Computed values

With vdW-DF-cx, we obtain for RbLi2CrO4 (I-42m) (spins ferromagnetic) a net magnetic moment of 0.1 μB/atom. With HSE12s, we obtain for Fe2CoMn3 (P2/m) (at 4 GPa) a net magnetic moment of 0.0 μB/atom.